First-principles data

compound & space group & system & theory & remark & result \\
\hline
ZrHfH4 & C2/m & - & MACE-MPA-0 (machine-learned potential) & doubtful: it relaxed to a cell whose proportions differ from the given one's by over 8%; without LO-TO splitting & ω_max(Γ) 1250 cm⁻¹ \\
SrScC4 & C2/m & - & DFT-PBEsol & - & Sc-site bond length averaged over the 10 nearest neighbours 2.489 Å \\
Sr2TiSnO6 & P4/mmm & - & SevenNet-l3i5 (machine-learned potential) & - & ΔEf -2.66 eV/atom \\
hexagonal diamond Si & P63/mmc & -2.25% isotropic strain within the (0001) plane & MACE-MPA-0 (machine-learned potential) & - & E_strain 13.89 meV/atom; mean in-plane stress (negative in compression) -4.957 GPa \\